When Co₄Pd₃Ni₃ [P3m1] is calculated with BEEF-vdW, the magnetization M is 1.0 μB/atom.
When CdSnSSe [Pmm2] is calculated with hybrid DFT (HSE06), the calculated band-gap energy is 0.0 eV.
When CuHg₂GaSe₄ [Aem2] is calculated with mBEEF (remark: doubtful: it includes the strain energy of another functional's geometry), the E_f is -0.3 eV per atom.
We ran DFT (r2SCAN) on Nb₃Al₄ [I4/mmm] and found that its mean atomic volume is 17 Å³/atom.
When Cd₇MgS₆Se₂ [P3m1] is calculated with hybrid DFT (HSE06), the calculated minimum direct band gap is 1.878 eV.
We ran GW (G0W0@r2SCAN) on Te2Se [R3m] (-2.4% biaxial strain in the (0001) plane) and found that its calculated minimum direct band gap is 1.069 eV.
We ran optB88-vdW on Mg3SnSeTe3 [R3m] and found that its calculated band-gap energy is 0.3 eV.
We ran GLLB-SC on SrS₃ [Aea2] and found that its calculated minimum direct band gap is 2.331 eV.
We ran DFT (PBEsol) on Mn₄NiAl₅ [P4/mmm] and found that its electronic DOS in a window of about ±0.2 eV centered on the Fermi energy is 0.505 states/eV per atom, its electron spin polarization in an energy window around EF is -32.52 %, its maximum local spin moment is 2.222 μB, its magnetocrystalline anisotropy energy (positive for an easy axis) is 0.123 meV/atom, its magnetocrystalline anisotropy energy density (positive for an easy axis) is 1.579 MJ/m³ and its orbital magnetic moment μL of the most magnetic species is 0.030 μB.
When ScIrFeB₂ [I4̄m2] is calculated with r2SCAN+SOC, the magnetization M is 0.5 μB/atom.
We ran hybrid DFT (HSE06) on W3MoO12 [I4mm] (+2.4% uniaxial strain along [100]) and found that its mean atomic volume is 14 Å³/atom.
We ran SOGGA11 on Pb₃O₄ [Pbam] (uniaxial strain ε = +1% along [100]) and found that its hole eff. mass (directional harmonic avg.) is 0.840 mₑ.